DFT results

Compound  Symmetry  Method  Result
trigonal HfTiCF2  P3m1  r2SCAN+rVV10  ρ 7.66 g/cc; formation energy with respect to competing phases 126 meV/atom; cohesion energy 6.62 eV per atom; DOS at the Fermi level 0.32 per eV per atom
rhombohedral As2Te2S  R-3m  r2SCAN, of the electrons alone  Δn 2.096; RI 5.310